hydroxylated monoclinic HfO2(-111) surface (2.3 terminal OH/nm², 2.3 bridging OH/nm²), adsorbed product of the step W(CO)6 → W(CO)5* + CO, adsorbate coverage of 0.76 per nm²
functional: r²SCAN on r²SCAN+rVV10 geometries
remark: the product may have lower forms
vacuum-level shift upon adsorption (vs. the adsorbate-free surface): 0.45 eV

hydroxylated (001) surface of anatase TiO2 with 4.7 terminal OH groups per nm², intact adsorbed BF3, adsorbate coverage of 0.78 per nm²
functional: r²SCAN on r²SCAN+rVV10 geometries
remark: the real surface's full reconstruction is left out
vacuum-level shift upon adsorption (vs. the adsorbate-free surface): 0.70 eV